r2SCAN+U predicts that Li$_{2}$NiMnO$_{4}$ in #10 has a D$_{calc}$ of 4.62 g/cm³ and an E$_{hull}$ (compound itself excluded from the hull) of 37 meV/atom.
r2SCAN predicts that Rb2CaH4 in I4/mmm has a D$_{calc}$ of 2.40 g/cm³ and an E$_{hull}$ (compound itself excluded from the hull) of 4 meV/atom.
r2SCAN predicts that RbLiHfTe$_{3}$ in #63 has a D$_{calc}$ of 5.70 g/cm³, an E$_{hull}$ (compound itself excluded from the hull) of 14 meV/atom and a cohesive energy of the solid of 3.73 eV/atom.
r2SCAN predicts that Na$_{2}$CdSn in #194 has a D$_{calc}$ of 4.23 g/cm³, an E$_{hull}$ (compound itself excluded from the hull) of -62 meV/atom, a cohesive energy of the solid of 1.90 eV/atom and a density of states at the Fermi level of 0.06 per eV per atom.
r2SCAN gives BiScO$_{3}$ in #161 a D$_{calc}$ of 7.27 g/cm³, an E$_{hull}$ (compound itself excluded from the hull) of 27 meV/atom and a cohesive energy of the solid of 5.51 eV/atom.
r2SCAN predicts that LaAuBi$_{2}$ in #129 has a D$_{calc}$ of 11.12 g/cm³, an E$_{hull}$ (compound itself excluded from the hull) of 63 meV/atom, a cohesive energy of the solid of 3.69 eV/atom and a density of states at the Fermi level of 0.33 per eV per atom.
r2SCAN+U predicts that Ca$_{2}$MgMoO$_{6}$ in #14 has a D$_{calc}$ of 4.28 g/cm³ and an E$_{hull}$ (compound itself excluded from the hull) of 0 meV/atom.
optB86b-vdW gives anti-K2NiF4-type K$_{4}$OBr$_{2}$ a D$_{calc}$ of 2.58 g/cm³ and an E$_{hull}$ (compound itself excluded from the hull) of 1 meV/atom.
r2SCAN+rVV10 predicts that NaMgAs in #129 has a D$_{calc}$ of 2.99 g/cm³, an E$_{hull}$ (compound itself excluded from the hull) of -96 meV/atom and a cohesive energy of the solid of 2.79 eV/atom.
r2SCAN+rVV10 gives KNaLuF5 in C2/m a D$_{calc}$ of 4.66 g/cm³, an E$_{hull}$ (compound itself excluded from the hull) of 50 meV/atom and a cohesive energy of the solid of 5.10 eV/atom.
r2SCAN predicts that Y2WO6 in P212121 has a D$_{calc}$ of 6.51 g/cm³, an E$_{hull}$ (compound itself excluded from the hull) of 25 meV/atom and a cohesive energy of the solid of 6.99 eV/atom. Experimentally, Y2WO6 (P21/m) has a density of 6630 kg/m³, or 6.63 g/cm³.
r2SCAN+rVV10 gives MgIn$_{2}$Te$_{4}$ in #82 a D$_{calc}$ of 5.15 g/cm³, an E$_{hull}$ (compound itself excluded from the hull) of -11 meV/atom and a cohesive energy of the solid of 3.05 eV/atom. In experiments on MgIn2Te4 (β-Cu2HgI4 type, I-42m), the density is 5.39 g/cm³.
rev-vdW-DF2 gives ICl$_{2}$F in #178 a D$_{calc}$ of 3.27 g/cm³ and an E$_{hull}$ (compound itself excluded from the hull) of 63 meV/atom.
r2SCAN gives Cs$_{2}$Zn(N$_{3}$)$_{4}$ in #29 a D$_{calc}$ of 3.01 g/cm³, an E$_{hull}$ (compound itself excluded from the hull) of 166 meV/atom and a cohesive energy of the solid of 3.97 eV/atom.
r2SCAN predicts that Th$_{2}$Tc$_{3}$Al in #194 has a D$_{calc}$ of 11.13 g/cm³, an E$_{hull}$ (compound itself excluded from the hull) of 54 meV/atom, a cohesive energy of the solid of 5.98 eV/atom and a density of states at the Fermi level of 1.01 per eV per atom.
r2SCAN+rVV10 gives InBr3 in C2/m a D$_{calc}$ of 4.76 g/cm³, an E$_{hull}$ (compound itself excluded from the hull) of -202 meV/atom and a cohesive energy of the solid of 2.78 eV/atom. In the lab, it shows a density of 4.74 g/cm³ (monoclinic) and a cohesive energy of 2.59 eV per atom (heats of formation).
r2SCAN gives La$_{4}$AuSbO$_{4}$ in #123 a D$_{calc}$ of 7.05 g/cm³, a cohesive energy of the solid of 6.18 eV/atom and a density of states at the Fermi level of 0.31 per eV per atom.
r2SCAN+rVV10 gives KBCN in #9 a D$_{calc}$ of 1.77 g/cm³, an E$_{hull}$ (compound itself excluded from the hull) of 587 meV/atom and a cohesive energy of the solid of 5.06 eV/atom.
r2SCAN+rVV10 gives RaSCl$_{6}$ in #166 a D$_{calc}$ of 3.80 g/cm³, an E$_{hull}$ (compound itself excluded from the hull) of 76 meV/atom and a cohesive energy of the solid of 2.80 eV/atom.
r2SCAN+rVV10 gives Y3RhSi3 in C2/m a D$_{calc}$ of 5.36 g/cm³, an E$_{hull}$ (compound itself excluded from the hull) of -1 meV/atom, a cohesive energy of the solid of 5.77 eV/atom and a density of states at the Fermi level of 0.52 per eV per atom.
r2SCAN gives Ti$_{3}$Mo$_{2}$Si$_{3}$N in #193 a D$_{calc}$ of 5.98 g/cm³, an E$_{hull}$ (compound itself excluded from the hull) of -24 meV/atom, a cohesive energy of the solid of 5.87 eV/atom and a density of states at the Fermi level of 0.44 per eV per atom.
r2SCAN+rVV10 predicts that AgFeSe$_{2}$ in #33 has a D$_{calc}$ of 5.64 g/cm³ and a cohesive energy of the solid of 3.65 eV/atom.
PBE predicts that Sr$_{6}$PdPt in #149 has a D$_{calc}$ of 3.91 g/cm³, an E$_{hull}$ (compound itself excluded from the hull) of 11 meV/atom, a cohesive energy of the solid of 2.80 eV/atom and a density of states at the Fermi level of 0.39 per eV per atom.
r2SCAN predicts that SrPtGe in I41md has a D$_{calc}$ of 8.28 g/cm³, a cohesive energy of the solid of 4.73 eV/atom and a density of states at the Fermi level of 0.373 per eV per atom.
r2SCAN predicts that VNiSb in #194 (non-spin-polarized) has a D$_{calc}$ of 8.76 g/cm³, a cohesive energy of the solid of 4.03 eV/atom and a density of states at the Fermi level of 1.085 per eV per atom.
r2SCAN predicts that Heusler MgNi2In in Fm-3m has a D$_{calc}$ of 7.44 g/cm³, an E$_{hull}$ (compound itself excluded from the hull) of 13 meV/atom, a cohesive energy of the solid of 3.54 eV/atom and a density of states at the Fermi level of 0.57 per eV per atom.
r2SCAN predicts that Na$_{3}$N in #221 has a D$_{calc}$ of 1.32 g/cm³, an E$_{hull}$ (compound itself excluded from the hull) of 248 meV/atom, a cohesive energy of the solid of 1.81 eV/atom and a density of states at the Fermi level of 0.11 per eV per atom.
rev-vdW-DF2 gives Bi$_{2}$In$_{2}$P$_{2}$Se$_{3}$ in #160 a D$_{calc}$ of 6.18 g/cm³.
r2SCAN predicts that BaCu$_{2}$SnS$_{4}$ in #152 has a D$_{calc}$ of 4.58 g/cm³, an E$_{hull}$ (compound itself excluded from the hull) of -14 meV/atom and a cohesive energy of the solid of 4.08 eV/atom. Measurements on BaCu2SnS4 (trigonal, P31) find a density of 4.532 g/cm³ (directly measured density).
r2SCAN gives PbCdF$_{4}$ in #123 a D$_{calc}$ of 7.30 g/cm³, an E$_{hull}$ (compound itself excluded from the hull) of 21 meV/atom and a cohesive energy of the solid of 3.74 eV/atom.
r2SCAN gives SrAuSi3 in I4mm a D$_{calc}$ of 6.31 g/cm³, an E$_{hull}$ (compound itself excluded from the hull) of 78 meV/atom and a density of states at the Fermi level of 0.23 per eV per atom.
r2SCAN gives AgZnGaS$_{3}$ in #8 a D$_{calc}$ of 4.50 g/cm³ and an E$_{hull}$ (compound itself excluded from the hull) of 22 meV/atom.